DFT results

| Crystal | Symmetry | Theory | Result |
|---|---|---|---|
| Ca₂NiCoO₆ | I4/m | r2SCAN+U | L* (CIELAB colour) 73; redness (a*) -4; CIELAB b* (+ yellow, − blue) -2; C* 5 |
| InP₃O₉ | Cc | r2SCAN meta-GGA | ratio of bulk modulus to shear modulus 1.40; longitudinal wave velocity 5.37 km/s; shear-wave speed cs 3.25 km/s; Debye velocity 3.59 km/s; Debye temperature 451 K; minimum lattice thermal conductivity 1.2 W/m·K |